First-principles data

According to PBEsol, Ce2 La1 O1 Sn1 [P4/mmm] has a DOS near EF (about ±0.2 eV) of 2.142 states/eV per atom, an electron spin polarization in an energy window around EF of 34.53 %, a largest atomic spin magnetic moment of 0.629 Bohr magnetons, a Hill-averaged shear modulus GH of 45.79 GPa, a Young's modulus (Voigt–Reuss–Hill average) of 115.6 GPa and an elastic tensor component C11 of 158.3 GPa.
At the r2SCAN level, Co1 Cr1 Rh1 Se4 [Cm] shows a density ρ of 6.919 g/cc, an average nearest-neighbor distance ⟨dNN⟩ of 2.467 angstrom, a cell length a of 12.68 angstrom, a lattice parameter b of 3.666 angstrom, a c-axis length of 6.235 angstrom and a β (conventional cell) of 118.7 deg.
At the PET-OMat-S (machine-learned potential) level, In1 Lu3 N2 [P6_3/mmc] shows a volume per atom of 17 Å³ per atom.
At the r2SCAN level, WAg2Co [Cmcm] (remark: doubtful: it includes the strain energy of another functional's geometry) shows an enthalpy of formation of 0.8 eV/atom.
According to WC, Au1 Gd1 O1 Se1 [P4/nmm] has a reciprocal of the direction-averaged inverse hole effective mass of 0.259 m0 and a largest atomic spin magnetic moment of 6.876 Bohr magnetons.
According to HSE12, Ga2 In2 S1 Se5 [P-3m1] (remark: doubtful) has a calculated VBM–CBM gap of 0.6 eV.
According to PET-MAD-S 1.6 (machine-learned potential), Pt7Pd [Fm-3m] (+0.75% biaxial strain in the (001) plane) has a volume per atom of 15 Å³ per atom.
At the PBEsol level, Al1 Pt1 Ru1 [Cmcm] shows a DOS near EF (about ±0.2 eV) of 0.856 states/eV per atom.